First-principles data

Within LAK on r²SCAN geometries, an O atom (neighbours Ga at 1.84 Å (which has 4 O), Ga at 1.97 Å (5 O), Zn at 2.03 Å (5 O), In at 2.64 Å (5 O); 2.25 Å from the defect) at an O vacancy (charge +2; the missing O was bonded to 1 In and 2 Ga; nearest metals Ga at 2.0 Å, In at 2.6 Å, Zn at 2.8 Å, Ga at 2.8 Å and Ga at 3.2 Å) in low-density amorphous InGaZnO4 (5.24 g/cm³) (remark: such values missed their lab check; a learned potential made the glass; includes a lasting rearrangement of the glass) is found to have a nuclear quadrupole coupling constant C_Q of ¹⁷O of -3.11 MHz and an asymmetry parameter of the nuclear quadrupole interaction of 0.63. (001)-oriented polar orthorhombic Hf0.5Zr0.5O2 (space group Pca2_1) between short-circuited (110)-oriented tungsten electrodes (8 cation planes thick, ordered alloy, bcc W strained to fit the film, abrupt single-domain model, polarization counted from cubic fluorite, with V in place of all the outermost cations and 1/2 O added for each outermost cation at its top interface) was studied in RPBE on r²SCAN+rVV10 geometries (remark: not checked against measurements; sensitive to spin; such voltages were far off in lab checks, mostly with the wrong sign), where its built-in voltage Vbi (top minus bottom electron barrier, D = 0) equals 0.40 V. Within HISS, a vacant O site paired with Si replacing Hf in ordered Hf0.5Zr0.5O2 [Pc] (O site, 2 Hf + 1 Zr neighbours at a mean 2.11 Å, net moment 0 μB at charge 0 and 1 μB at charge -1, metastable form at charge 0) (remark: such values missed their lab check) is found to have a vertical absorption energy for exciting an electron from the defect at charge -1 to the conduction band of 2.30 eV. a shorted capacitor of wurtzite Al0.67Sc0.33N (0001) between Mo(110) electrodes (8 cation planes thick, ordered alloy with zigzag chains of the rarer cation, bcc Mo strained to fit the film, abrupt single-domain model, with Al in place of all the outermost cations at its top interface, polarized toward the top interface) was studied in LDA on r²SCAN+rVV10 geometries (remark: the same calculation in HSE06 missed its lab check), where its n-type Schottky barrier with polarisation pointing away from the interface equals 0.67 eV, its electron barrier Φe at the interface with positive bound polarization charge equals 1.03 eV, its hole Schottky barrier height with polarization pointing away from the interface equals 2.07 eV and its Φp (P pointing toward the interface) equals 1.71 eV. the gas-phase abstraction Ir(EtCp)(CO)2 + H → Ir(cyclo[C(CH2CH2)CHCHCHCH])(CO)2 + H2 was studied in transition-state theory with Eckart tunneling on r²SCAN-D4//ωB97X-D3(BJ) (remark: not checked against measurements), where its log10 of the high-pressure-limit rate constant (cm³ molecule⁻¹ s⁻¹) at 100 °C equals -12.3, its log10 of the high-pressure-limit rate constant (cm³ molecule⁻¹ s⁻¹) at 200 °C equals -12.0, its log10 of the high-pressure-limit rate constant (cm³ molecule⁻¹ s⁻¹) at 300 °C equals -11.8 and its log10 of the high-pressure-limit rate constant (cm³ molecule⁻¹ s⁻¹) at 400 °C equals -11.6. Be on Ga's site next to Ca on Ga's site in wurtzite GaN [P63mc] (net spin 1 μB at charge +1 and 0 μB at charge 0) was studied in DD-r²SCAN (remark: from an extrapolated curve; such barriers missed their lab check, and real ones can be far lower), where its activation barrier for capture of an electron at charge +1, Marcus model equals 0.93 eV, its classical hole-capture energy barrier from the crossing of the configuration-coordinate curves, initial charge 0 equals 0.03 eV and its Marcus-theory energy barrier to hole capture, initial charge 0 equals 0.04 eV. Within PBEsol on r²SCAN geometries, Ag interstitial in carbon-doped oxide (SiCOH) with CH3:Si = 2:3 (charge q = 0, average of all cells) (remark: not checked against measurements; the glass is a bond-switching model) is found to have an activation barrier for moving 10 Å from the ground-state site of 0.21 eV. the reaction Rh(cod)(Cp)* → Rh(Cp)* + cod* on Rh(211) precovered with 11.2 H per nm² (1.78 nm² cell, cod: 1,5-cyclooctadiene) was studied in harmonic transition-state theory on r²SCAN+rVV10//rev-vdW-DF2 (remark: the same calculation in rev-vdW-DF2 missed its lab check on clean surfaces' barriers; an adsorbate's ring lies on the surface, and has nearly left its metal; DFT didn't follow the whole path; the slab's lower magnetic state isn't used; may be too fast, as any rise to the separated fragments isn't counted), where its log10(kf/s⁻¹) at 200 °C equals -4.3, its log10(kf/s⁻¹) at 300 °C equals -1.2 and its log10(kf/s⁻¹) at 400 °C equals 0.9. Within rev-vdW-DF2//r²SCAN+rVV10, the etch step *AlF2 + *O + HF(g) + H2O(g) → *AlF2-F + *O-H + H2O(g), where F is shared with Al (HF splitting its H-F bond over AlF2 and O, with H2O as the proton's relay) on amorphous Al2O3 with a surface F coverage of 7.2 nm⁻² (initial coordination shell of the Al atom at the site: 2 F at 1.65 and 1.72 Å, 2 O at 1.79 and 1.82 Å, supercell area 1.11 nm²) (remark: not checked against measurements; one patch of a glass that a learned potential made; one site of one small amorphous model; the surface is metastable, as it has a lower form) is found to have an E(slab with both reactants co-adsorbed) − E(slab) − ΣE(isolated molecules) of -2.10 eV. Within r²SCAN molecular dynamics, one impact of a neutral 25 eV Ar atom on Si(100)-(2×1), with one H on each dimer atom, after adding 5.1 HCl per nm² (normal incidence at 0 K, aimed 0.1 Å off the highest Si, the path missing an Cl 1.1 Å above the top by 1.65 Å and a top-level Si by 0.10 Å, when the force on the projectile is largest) (remark: one trajectory, not a mean) is found to have a total force on the impinging particle of 30.8 eV/Å, a rNN(projectile–Si) of 1.62 Å, a depth of the incident particle beneath the highest host atom (negative when above) of -1.48 Å and an E_kin,proj of 4.76 eV. Within HSE06 on r²SCAN geometries, an O atom (bonded to 4 In; 3.11 Å from the defect) at an O vacancy (charge +2; the missing O was bonded to 4 In; nearest metals In at 2.2 Å, In at 2.5 Å, In at 2.5 Å, In at 2.6 Å and In at 3.1 Å) in amorphous In-Ga-Zn oxide (In:Ga:Zn = 4:1:1) (remark: such values missed their lab check; a learned potential made the glass) is found to have a nuclear quadrupole coupling constant C_Q of ¹⁷O of 2.72 MHz. the aqueous deprotonation step [Au(C2O4)(H2O)]⁻ → [Au(C2O4)(OH)]²⁻ + H⁺ (ligand, in any protonation state: oxalate) was studied in PBE0-D3(BJ)/SMD//B3LYP-D4 with 12 explicit outer waters (remark: the same calculation in ωB97M-V/SMD missed its lab check; the method's mean absolute error on like measurements is 2.2 log units), where its pK_a at 25 °C equals 7.5. Co_Ni substitution at the Σ3 (111)[1-10] STGB in CsCl-type NiAl (1.76 solute atoms/nm²) was studied in LDA (remark: the functionals differ on the solute's moment), where its Co impurity moment equals 0.00 μB. the product-side complex in the gas-phase protolytic ligand exchange WOF4 + HBr → WOBrF3 + HF (singlet state) was studied in PBE0-D3(BJ)//ωB97X-D3(BJ) (remark: not checked against measurements), where its 298 K enthalpy referenced to the isolated reactants equals -8.4 kJ/mol. adsorption structure of TiI4 on bare, non-hydroxylated m-HfO2(-111) (not dissociated, surface concentration 0.76E14 cm-2) was studied in r²SCAN+rVV10 (remark: at best metastable, as a reacted form is lower in r2SCAN+rVV10), where its shortest bond from adsorbate I to surface Hf equals 3.14 Å, its shortest bond from adsorbate Ti to surface O equals 1.74 Å and its largest change in iodine-titanium bond length on adsorption equals 0.376 Å. Within PBEsol (partly with r²SCAN force constants) + T-matrix and Boltzmann transport, Co on Si's site in zinc-blende GeSi [F-43m] (ordered model, neutral, 1 unpaired electron, 1e20 defects/cm³) (remark: the same calculation in r2SCAN missed its lab check; leaves out scattering by the defect's spin or reorientation; rough, as its electronic state depends on the k-points; the real, disordered material conducts heat much less well) is found to have a mean inverse phonon lifetime at 0.5 THz from defect-induced force-constant changes alone of 0.22 ns⁻¹, a mean inverse phonon lifetime at 1 THz from defect-induced force-constant changes alone of 5.9 ns⁻¹, a mean inverse phonon lifetime at 1.5 THz from defect-induced force-constant changes alone of 140 ns⁻¹, a mean inverse phonon lifetime at 2 THz from defect-induced force-constant changes alone of 110 ns⁻¹, a mean inverse phonon lifetime at 3 THz from defect-induced force-constant changes alone of 84 ns⁻¹ and a mean inverse phonon lifetime at 4 THz from defect-induced force-constant changes alone of 85 ns⁻¹. The etch step (*CH2)Si(CH3)3 + HCl(g) → *CH3 + SiCl(CH3)3(g) (HCl breaking the last Si-C back bond) on low-cristobalite SiO2(101) carrying 4.9 single silanol (≡Si–OH) sites per nm² (periodic slab with a lateral area of 1.63 nm²) was studied in RPBE//r²SCAN+rVV10 (remark: r2SCAN+rVV10 missed its lab check on barriers), where its E(TS) − E(adsorbed reactants) equals 1.15 eV, its energy of the transition state with respect to the infinitely separated reactants equals 1.14 eV, its reverse activation barrier with respect to the adsorbed final state equals 2.34 eV and its overall reaction barrier, taken as the greatest climb from any state to a later one on the energy profile including desorption equals 1.15 eV. Within r²SCAN+rVV10//rev-vdW-DF2, CH3CH2NH2* dissociation to CH2CH2NH2* + H* on the CoSi2(110) surface exposing both Co and Si (remark: the same calculation in rev-vdW-DF2 missed its lab check) is found to have a barrier height from the adsorbed reactant to the transition state of 0.87 eV and a transition-state energy referenced to the vapor-phase reactant of -0.51 eV. C on Si's site with added H near the interface of nitrided SiO2 on 4H-SiC(11-20) (depth 6.8 Å in 4H-SiC, interface 1) was studied in HSE06 (remark: one site in one model; the passivant doesn't stay bonded at the defect; not checked against measurements), where its H binding energy, interstitial reference 6.8 Å into the 4H-SiC (positive = bound), p-type limit with EF at the 4H-SiC VBM equals 1.35 eV and its energy gained by moving H from an interstitial site 6.8 Å into 4H-SiC to the bound site, EF at the gap centre of 4H-SiC equals 1.42 eV. An H atom (neighbours In at 1.79 Å (which has 4 O), In at 2.31 Å (5 O); nearest O at 2.43 and 2.63 Å) at an O vacancy holding one H (charge +1; as H on metal; the missing O was bonded to 3 In and 1 Zn; nearest metals In at 2.0 Å, Zn at 2.3 Å, In at 2.4 Å, In at 2.5 Å and Zn at 2.8 Å) in amorphous In-Ga-Zn oxide (In:Ga:Zn = 2:1:3) was studied in LAK on r²SCAN geometries (remark: such values missed their lab check, which had only other elements; a learned potential made the glass), where its nuclear quadrupole coupling constant C_Q of ²H equals 0.049 MHz and its asymmetry parameter of the nuclear quadrupole interaction equals 0.21. Within ωB97M-V/C-PCM//B3LYP-D4, rupture of the silicon–carbon bond of the low-k organosilicate model compound Si(OSiH3)2(OH)-CH3 by H3PO4 in an aqueous medium (adduct-free direct pathway, 1 M etchant, 3 added explicit waters) (remark: this method missed its lab check; the change with temperature is unreliable) is found to have a log10 of the per-bond transition state theory rate in s⁻¹ at 80 °C in 1 M etchant of -17.8 and a log10 of the per-bond transition state theory rate in s⁻¹ at 160 °C in 1 M etchant of -14.3. Within r2SCAN, cleavage along the (110) plane of Ir [Fm-3m] (cleaved between atomic layers spaced 1.36 Å apart) (remark: not checked against measurements; r2SCAN probably overstates the clean faces' magnetism) is found to have an ideal work of separation to form two surfaces relaxed with (1×1) periodicity of 6.35 J/m^2, an ideal work of separation W_sep to create two unrelaxed surfaces of 6.78 J/m^2, a peak tensile stress in unrelaxed cleavage of 40.8 GPa, a displacement jump at peak traction of 0.52 Å and an ideal work of separation per severed bond (no relaxation) of 0.74 eV. the elementary step CH3CH2OH* ⟶ CH3CHOH* + H* on a Ru(0001) surface precovered with trimethylenemethane, C(CH2)3, at 2.9 nm⁻² (1.02 nm² cell, tmm: trimethylenemethane) was studied in r²SCAN+rVV10//rev-vdW-DF2 (remark: the same calculation in rev-vdW-DF2 missed its lab check on clean surfaces' barriers; it binds differently on the clean surface), where its ΔETS relative to the clean surface (gas-phase reference for both) equals 1.15 eV. Within rev-vdW-DF2, CHCCH adsorbed on Al/Ru-terminated RuAl(110) is found to have a shortest C–Ru bond length between adsorbate and surface of 2.04 Å, a shortest C–Al bond length between adsorbate and surface of 2.13 Å, a longest C–H bond in the adsorbed species of 1.11 Å and a longest C-C bond length in the adsorbate of 1.41 Å. Within optB88-vdW//rev-vdW-DF2, adsorbed Si3H8 reacting with adsorbed Cl to give adsorbed SiH3SiH2SiH2 plus adsorbed HCl on the Si-terminated (10-12) surface of NbSi2 precovered with 9.1 Cl per nm² (simulation cell of 1.53 nm² in the surface plane) (remark: the same calculation in rev-vdW-DF2 missed its lab check on clean surfaces' barriers; the surface itself rearranges; an adsorbed state may be short-lived; it may split as it lands; the layer rearranges into a higher form than its reference, and a lower one may exist; the layer has a lower arrangement that the search missed; the barrier may be too high, as the path starts above the reactants' lowest state; the search may have missed a lower arrangement of the layer; may include a further rebuilding of the surface) is found to have a transition-state energy relative to the separately adsorbed reactants of 2.64 eV. Within HSE06, Si replacing In paired with O replacing P in zinc-blende InP [F-43m] (charge +1, spin 1/2, about Cs symmetry, nucleus: O with 1 Si at 1.62 Å and 1 In at 2.27 Å, part of the defect, 3.2 Å from the atom with the most spin) (remark: this charge is never the stable one) is found to have a l = 1 component of the spin population in the atom's PAW sphere of 0.019 electrons. Re on a lattice site in Zr [P6_3/mmc] was studied in r2SCAN (remark: not checked against measurements), where its heat of solution of Re from bulk rhenium equals 0.92 eV. An In atom (bonded to 6 O; 2.74 Å from the defect) at interstitial H (charge -1; as H on metal; nearest metals In at 1.9 Å, In at 2.7 Å, In at 2.9 Å, In at 3.1 Å and In at 3.2 Å) in amorphous In2O3 (a-In2O3) was studied in r2SCAN (remark: such values missed their lab check, which had only other elements; a learned potential made the glass; usually not the lowest form at this charge), where its ¹¹⁵In quadrupolar coupling constant C_Q equals 205 MHz and its asymmetry parameter of the nuclear quadrupole interaction equals 0.56. H at an interstitial site in amorphous In-Sc oxide (In:Sc = 5:1 at. ratio) (charge state -1, hydroxyl group, O–In bonds 2.17 and 2.57 Å, O–Sc bond 2.18 Å, nearest H···O contact 1.79 Å) was studied in r2SCAN (remark: a learned potential made the glass; this method's wavenumbers just missed their lab check), where its harmonic O-H stretching frequency equals 3432 cm-1, its d_O-H equals 0.978 Å and its H Bader charge equals 0.58 e. Within HSE06 (relaxed in HSE06), an O vacancy in amorphous In-Zn oxide (In:Zn = 1:3) (153-atom sample no. 1) (remark: a learned potential made the glass; not checked against measurements; the RPA puts such levels lower in energy) is found to have a trap depth below EC of the (+2/0) level, with the energetically preferred site taken for each charge of -0.45 eV. Within r²SCAN+rVV10, clean NiO(100) with adsorbed O3 (not dissociated, surface concentration 0.73E14 cm-2) (remark: not checked against measurements; the gap nearly closes, so it's sensitive to the cell and method; no Hubbard U) is found to have an adsorption energy (negative if bound) of -1.98 eV. Within RPBE//r²SCAN+rVV10, the ligand transfer F* + SiHCl(CH3)2 → Cl* + SiHF(CH3)2, which hands Cl to a top Cd atom (originally bonded to 7 F) on (111)-oriented CdF2 surface (lateral cell area of 1.50 nm²) (remark: r2SCAN+rVV10 missed its lab check on barriers) is found to have a forward activation barrier starting from the adsorbed reactant of 0.60 eV, an ETS − E_separated reactants of 0.93 eV and a reverse barrier height referenced to the adsorbed products of 1.50 eV.